[r²SCAN] 1:2 ordered perovskite barium calcium tantalate: effective LO phonon energy ħω_LO = 62 meV
[GGA-PBEsol] Fe3Pt2 (No. 123): Drude plasma energy ħω_p in the majority-spin channel = 5.0 eV, majority-spin density of states at the Fermi level = 0.21 per eV per atom, e–ph coupling parameter λ_maj of majority-spin electrons = 0.15, transport EPC parameter in the majority spin channel = 0.13, ħω_p (minority spin) = 3.0 eV, N(EF) for minority spin = 0.44 per eV per atom
[r2SCAN+SOC] Ca5Ga6O14 (No. 36), p-type transport (remark: The holes are so heavy that they may hop rather than move in bands, which the calculation assumes): Seebeck coefficient S at T = 900 K and doping concentration 1e+18 cm⁻³ = 818 μV/K, Seebeck coefficient S at T = 900 K and doping concentration 1e+19 cm⁻³ = 619 μV/K, Seebeck coefficient S at T = 900 K and doping concentration 1e+20 cm⁻³ = 421 μV/K, Seebeck coefficient S at T = 900 K and doping concentration 1e+21 cm⁻³ = 222 μV/K
[r²SCAN] CaAuAl (No. 62): vib. free energy (50 K) = 29 meV atom⁻¹, vib. free energy (100 K) = 24 meV atom⁻¹, vib. free energy (200 K) = 3 meV atom⁻¹, vib. free energy (298 K) = -29 meV atom⁻¹, vib. free energy (600 K) = -171 meV atom⁻¹, vib. free energy (1000 K) = -418 meV atom⁻¹
[r2SCAN and r2SCAN+rVV10] MgHgSe2 (No. 31): static dielectric constant κ = 12.1
[r2SCAN+U] ScCrTeO6 (No. 163): mean on-site interatomic force constant (IFC) for Sc = 187 N/m, mean on-site interatomic force constant (IFC) for Cr = 408 N/m, mean on-site interatomic force constant (IFC) for Te = 740 N/m, mean on-site interatomic force constant (IFC) for O = 242 N/m
[r²SCAN] Na2PdH4 (No. 139), calculated at 300 K: force from third-order IFCs as % of that from second-order IFCs at classical thermal displacements = 23, four-phonon share of heat-carrying phonon scattering in per cent = 14, percentage contribution of tunneling to thermal conductivity = 6
[HSE06+SOC] Nb2Ir2InSb (No. 122), p-type transport: peak τ-scaled power factor σS²/τ at 300 K under the constraint abs(S) ≥ 100 μV K⁻¹ = 5.9 ×10¹⁰ W/(m K² s), peak τ-scaled power factor σS²/τ at 600 K under the constraint abs(S) ≥ 100 μV K⁻¹ = 24 ×10¹⁰ W/(m K² s)
[HSE06+SOC] potassium barium phosphate (No. 62), p-type transport (remark: The holes are so heavy that they may hop rather than move in bands, which the calculation assumes): Seebeck coefficient S at T = 300 K and doping concentration 1e+18 cm⁻³ = 772 μV/K, Seebeck coefficient S at T = 300 K and doping concentration 1e+19 cm⁻³ = 574 μV/K, Seebeck coefficient S at T = 300 K and doping concentration 1e+20 cm⁻³ = 376 μV/K, Seebeck coefficient S at T = 300 K and doping concentration 1e+21 cm⁻³ = 181 μV/K
[HSE06+SOC] lanthanum tritelluride (No. 63): σ/τ at zero doping and T = 300 K = 730 ×10¹⁸ per Ω m s, σ/τ at zero doping and T = 600 K = 730 ×10¹⁸ per Ω m s, σ/τ at zero doping and T = 900 K = 730 ×10¹⁸ per Ω m s
[r2SCAN+rVV10] Bi2GeTe4 (No. 166): √⟨u_c²⟩ of Bi at 298 K = 0.133 Å, Bi RMS displacement ⊥ c at 298 K = 0.112 Å, √⟨u_c²⟩ of Ge at 298 K = 0.147 Å, Ge RMS displacement ⊥ c at 298 K = 0.143 Å, √⟨u_c²⟩ of Te at 298 K = 0.111 Å, Te RMS displacement ⊥ c at 298 K = 0.101 Å
[r2SCAN and r2SCAN+rVV10] C8H16Ba2O14 (P-1): high-frequency relative permittivity = 2.53, ionic permittivity = 2.56, real part of the refractive index = 1.59, optical birefringence = 0.098, sub-gap reflectivity R = 0.052, electronic part of the polarisability (αel) = 31.1 Å³ per formula unit
[r²SCAN] tetragonal indium sulfide, calculated at 600 K: frequency ω at which the normalized cumulative κL reaches 50% = 27 cm^-1, frequency ω at which the normalized cumulative κL reaches 90% = 81 cm^-1
[r2SCAN+rVV10] RhSbS4 (No. 12): vib. free energy (50 K) = 45 meV atom⁻¹, vib. free energy (100 K) = 43 meV atom⁻¹, vib. free energy (200 K) = 30 meV atom⁻¹, vib. free energy (298 K) = 9 meV atom⁻¹, vib. free energy (600 K) = -98 meV atom⁻¹, vib. free energy (1000 K) = -298 meV atom⁻¹
[r²SCAN] MgHf2O5 (No. 63): Fröhlich effective mass for holes = 2.0 mₑ, electron Fröhlich mass = 0.53 mₑ
[r2SCAN+SOC] bismuth platinate pyrochlore, p-type transport (remark: The undoped crystal's own electrons and holes change the coefficient by 10 μV/K or more up to 10¹⁸ per cm³ at 600 K and up to 10¹⁹ at 900 K, and the second set's often at heavier doping and lower temperature too. Those values hang on the gap, and on giving electrons and holes the same relaxation time. r2SCAN usually makes a gap too narrow. HSE06 gives these bands a gap of 1.83 eV): (S²σ/τ)_max at T = 300 K = 4.4 ×10¹⁰ W/(m K² s), (S²σ/τ)_max at T = 600 K = 12 ×10¹⁰ W/(m K² s), (S²σ/τ)_max at T = 900 K = 22 ×10¹⁰ W/(m K² s)